Calculated properties

Within r2SCANh, orthorhombic Ga2Se3 is found to have a theoretical minimum direct energy gap of 1.79 eV, a theoretical band gap with SOC of 1.66 eV, a ρ of 4.96 g/cc and an energy above the lowest-energy combination of other phases of 6 meV per atom. Experimentally, Ga2Se3 (phase not stated) has a band gap of 1.9 eV. Experimentally, Ga2Se3 (α, sphalerite, F-43m) has a smallest direct gap of 2.1 eV.
Be8SiC5 [I-4m2, No. 119] was studied in AFQMC on cohesion (with the RPA's size correction), where its AFQMC cohesive energy equals 5.28 eV per atom and its correlation fraction of the cohesive energy (E_coh^corr/E_coh) equals 28 %.